DFT results

We ran r²SCAN+SOC on the (001) surface plane of SrRhAs in P213 (9.7 Å thick) and found that its surface energy is 1.0 J/m².
We ran DFT-r2SCAN on the (110) surface plane of GaAlBi2 in I-42d (4.5 Å thick) and found that its surface energy is 0.4 J/m².
We ran DFT-HSE06 on the (001) surface plane of Mg4YAg in Pmma (15.3 Å thick) (remark: doubtful: it includes the strain energy of another functional's geometry) and found that its surface energy is 1.0 J/m².
When the (010) surface plane of Sr2NiGe2 in C2/m (6.4 Å thick) is calculated with SG4 (remark: doubtful: it includes the strain energy of another functional's geometry), the surface energy is 1.0 J/m².
When the (010) surface plane of SrBiO2Cl in P21/m (4.2 Å thick) is calculated with DFT-r2SCAN, the surface energy is 0.5 J/m².
We ran DFT-HSE06 on the (001) surface plane of BaAu2SiSe4 in I222 (12.4 Å thick) and found that its surface energy is 0.2 J/m².
When the (010) surface plane of RbInP in C2/m (10.4 Å thick) is calculated with MACE-MPA-0 (machine-learned potential), the surface energy is 0.4 J/m².
When the (10-10) surface plane of MgCN2 in R-3m (7.5 Å thick) is calculated with DFT-HSE06 (remark: doubtful: it includes the strain energy of another functional's geometry), the surface energy is 1.4 J/m².